TASK on r²SCAN geometries run on MgZnO2 (Pmc21) with Mo on 3.12% of the Zn sites (6.6×10²⁰ cm⁻³), ordered alloy, periodic array of neutral dopants, at the undoped r2SCAN lattice, site symmetry 1, no spin-orbit coupling (remark: not checked against measurements; another form is close in energy, and other methods may prefer it; its carriers are neither clearly free nor bound) finished: computed mean energy of the lowest majority-spin Mo d level in the gap (above the valence band edge) = 2.32 eV, computed bottom of the lowest majority-spin Mo d level in the gap (above the valence band edge) = 2.32 eV, computed top of the lowest majority-spin Mo d level in the gap (above the valence band edge) = 2.32 eV, filling of the lowest majority-spin Mo d level in the gap = 100 %, share on Mo of the lowest majority-spin Mo d level in the gap = 80 %